DFT results

r2SCAN ΔSCF on r2SCAN+rVV10 geometries predicts that a surface In atom (bonded to 3 P, and to Cl of the adsorbate; 0.3 Å below the adsorbate-free surface's top heavy atom) beside reacted Si2Cl6 (split into Cl5Si2 (on P) and Cl (on In)) on pristine InP (110) facet (adsorbate coverage of 0.68 per nm²) (remark: its lab check passed, but had no case like this; other products may be lower) has a core-level In 3d5/2 binding-energy shift (relative to the substrate's own line) of 0.08 eV, an initial-state part of the In 3d5/2 shift (relative to the substrate's own line) of -0.21 eV and a final-state (screening) part of the In 3d5/2 shift (relative to the substrate's own line) of 0.29 eV.
r2SCAN ΔSCF on r2SCAN+rVV10 geometries predicts that an In atom (bonded to 3 C, and to O of the surface) of intact adsorbed InMe3 on α-quartz SiO2(10-10) (vicinal silanol density 7.6 nm⁻²) (adsorbate coverage of 0.76 per nm²) (remark: not checked against measurements) has a core-level In 3d5/2 binding-energy shift (relative to In bonded to 3 C in gaseous InMe3) of -0.94 eV, an initial-state part of the In 3d5/2 shift (relative to In bonded to 3 C in gaseous InMe3) of -0.19 eV and a final-state (screening) part of the In 3d5/2 shift (relative to In bonded to 3 C in gaseous InMe3) of -0.75 eV.
PBEsol ΔSCF on r2SCAN+rVV10 geometries predicts that an In atom (bonded to 3 C, and to O of the surface) of intact adsorbed InMe3 on amorphous HfO2 surface with F at an areal density of 6.7 atoms/nm² (adsorbate coverage of 0.84 per nm²) (remark: not checked against measurements; one small patch, and a learned potential made the glass; the surface is metastable, as it has a lower form) has a core-level In 3d5/2 binding-energy shift (relative to In bonded to 3 C in gaseous InMe3) of -0.59 eV.
HSE06 ΔSCF on r2SCAN+rVV10 geometries gives a surface In atom (bonded to 3 As, and to Cl of the adsorbate; 0.3 Å below the adsorbate-free surface's top heavy atom) beside the adsorbed product of the step MoO2Cl2 → MoO2Cl* + Cl* on pristine InAs (110) facet (adsorbate coverage of 0.64 per nm²) (remark: its lab check passed, but had no case like this; the product may have lower forms) a core-level In 3d5/2 binding-energy shift (relative to the substrate's own line) of 0.21 eV.